| formula | system | theory | remark | result |
|---|---|---|---|---|
| P21/c HfO2 with 6.25% of the cations replaced by Er, charge-balanced by O vacancies at 1.56% site concentration | in-plane cell vectors of the polar phase's (111) plane scaled by +2% biaxial strain, own orientation of lowest energy, one special quasi-random Hf30Er2O63 cell | r²SCAN | not checked against measurements | direction-averaged clamped-strain static permittivity 18.2; static κ normal to the film at fixed strain, with the long axis about 55° and the 2-fold axis about 55° off the film normal and the normal in the obtuse angle 18.9; mean optical dielectric constant 4.61; lowest principal static dielectric constant at constant strain 15.3; intermediate principal value of the clamped static dielectric tensor 19.4; largest principal low-frequency dielectric constant, clamped (fixed strain) 20.0 |
| charge-compensated Ba-doped tetragonal ZrO2 (P42/nmc) with Ba on 3.12% of cation sites and vacancies on 1.56% of O sites | fully relaxed, single Zr31BaO63 SQS | HSE | the same calculation in r2SCAN+rVV10 missed its lab check; the tetragonal cell is distorted, and is tetragonal only on average; the cell is held, and may deform if free; linear only in small fields; functionals disagree widely | direction-averaged clamped-strain static permittivity 34.3; lowest principal static dielectric constant at constant strain 21.5; intermediate principal value of the clamped static dielectric tensor 36.1; largest principal low-frequency dielectric constant, clamped (fixed strain) 45.4 |
| tetragonal (P42/nmc) Hf0.5Zr0.5O2 | clamped to the polar phase's (101) plane at +1% biaxial strain, in its own lowest orientation, one quasi-random Hf16Zr16O64 cell | r²SCAN | the same calculation in r2SCAN+rVV10 missed its lab check | direction-averaged clamped-strain static permittivity 77.1; zero-frequency out-of-plane permittivity, strain-clamped, with the fourfold axis roughly 45° from the film normal 62.1; lowest principal static dielectric constant at constant strain 17.4; intermediate principal value of the clamped static dielectric tensor 97.8; largest principal low-frequency dielectric constant, clamped (fixed strain) 116.2 |
| tetragonal (P42/nmc) Hf0.5Zr0.5O2 with Ca on 3.12% of the cation sites and compensating vacancies on 1.56% of the O sites | clamped to the polar phase's (001) plane at -2% biaxial strain, in its own lowest orientation, one quasi-random Zr16Hf15CaO63 cell | r2SCAN+rVV10 | this method missed its lab check | direction-averaged clamped-strain static permittivity 51.7; out-of-plane static permittivity at constant strain, with the four-fold axis perpendicular to the film 19.2; lowest principal static dielectric constant at constant strain 19.0; intermediate principal value of the clamped static dielectric tensor 53.6; largest principal low-frequency dielectric constant, clamped (fixed strain) 82.6 |